First-principles data

[r2SCAN] Ba2Sr2Ca2H7Cl4F (Pccm, #49): shear modulus μ = 25 GPa, E-modulus = 63 GPa
[r2SCAN] HfTa2Co2CuInSn2 (P3m1): formation energy = -0.22 eV per atom
[HSE06] CsScF4 (Pmmn, #59): calculated Eg = 8.59 eV
[r2SCAN] Ba13Au14Sb14 (P-3, #147), (10-11) facet: surface energy σ = 0.57 J/m²